{"formula": "In₂Ti₂HfC₂", "sg": "R3̄m", "xc": "r2SCAN", "atomic volume [Å^3/atom]": 16}
{"formula": "NiCrO4", "sg": "Cmcm", "xc": "r2SCAN+U", "shear modulus μ [GPa]": 54, "Young's modulus [GPa]": 133}
{"formula": "Ga₁₁AgO₁₇", "sg": "Cmcm", "xc": "r2SCAN", "bulk elastic modulus [GPa]": 133}
{"formula": "NbCaBO", "sg": "Cmcm", "xc": "r2SCAN", "atomic volume [Å^3/atom]": 13}